Simulation summary

Compound, Case, Theory, Remark, Result
amorphous phase of In-Ga-Zn-O with 3:2:1 cation stoichiometry, "O atom (of a hydroxyl; neighbours Ga at 2.02 Å (which has 5 O), In at 2.17 Å (6 O), In at 2.21 Å (6 O); H at 0.994 Å; 0.99 Å from the defect) at interstitial H (charge +1; as a hydroxyl; nearest metals Ga at 2.4 Å, Ga at 2.6 Å, Ga at 2.6 Å, In at 2.6 Å and In at 2.9 Å)", r²SCAN, such values missed their lab check; a learned potential made the glass, ¹⁷O quadrupole coupling constant (C_Q) -4.59 MHz; asymmetry parameter of the nuclear quadrupole interaction 0.58
a-InZnO (In:Zn = 1:5), "O atom (bonded to 1 In and 3 Zn; to 1 In and 4 Zn without the defect; 2.31 Å from the defect) at an O vacancy (charge +2; the missing O was bonded to 4 Zn; nearest metals Zn at 2.0 Å, Zn at 2.1 Å, Zn at 2.3 Å, Zn at 2.5 Å and Zn at 3.3 Å)", LAK on r²SCAN geometries, such values missed their lab check; a learned potential made the glass; includes a lasting rearrangement of the glass, ¹⁷O quadrupole coupling constant (C_Q) -2.00 MHz